Simulation summary

Q: What does r²SCAN give for La2CoGa8 (P4/mmm) (+2% uniaxial strain along [100], other dimensions held)?
A: The avg. NN distance r_NN is 2.823 Å, the shortest La–neighbor distance in the first coordination shell is 3.093 Å and the maximum distance from La to its first-shell neighbors is 3.459 Å.

Task: estimate the r2SCAN+rVV10 result for trigonal Pb₅SnS₅Te (P3m1) (-1.5% biaxial strain in the (0001) plane, other dimensions held).
Answer: avg. NN distance r_NN 2.865 Å, shortest Sn–neighbor distance in the first coordination shell 3.003 Å and maximum distance from Sn to its first-shell neighbors 3.115 Å

Q: What does GGA-PBEsol give for orthorhombic Ni₂BiSbO₈ (Immm) (on the lattice of Fe2BiSbO8)?
A: The avg. NN distance r_NN is 1.944 Å and the mean distance between the nickel site and the 6 closest atoms is 1.943 Å.

Q: What does GGA-PBEsol give for Co3Ge2S2 (R-3m) (+4.5% shear strain between [0001] and [1-100])?
A: The avg. NN distance r_NN is 2.234 Å, the shortest Co–neighbor distance in the first coordination shell is 2.117 Å and the maximum distance from Co to its first-shell neighbors is 2.143 Å.

Q: What does r²SCAN give for bunsenite (NiO) (+1.6% biaxial strain in the (001) plane, other dimensions held) (remark: not the ground state)?
A: The avg. NN distance r_NN is 2.095 Å, the shortest Ni–neighbor distance in the first coordination shell is 2.095 Å and the maximum distance from Ni to its first-shell neighbors is 2.128 Å.

Q: What does r²SCAN give for PbSiAs2 (I-42d) (on the lattice of CdSiAs2)?
A: The avg. NN distance r_NN is 2.396 Å and the mean distance between the lead site and the 4 closest atoms is 2.788 Å.

Task: estimate the r²SCAN result for GaAlPAs (Cm) (on the lattice of InAlPAs).
Answer: avg. NN distance r_NN 2.489 Å and mean distance between the gallium site and the 4 closest atoms 2.503 Å

Q: What does r²SCAN give for orthorhombic In₂Te (Fmm2) (+5.4% shear strain between [100] and [010])?
A: The avg. NN distance r_NN is 3.081 Å and the shortest In–neighbor distance in the first coordination shell is 3.081 Å.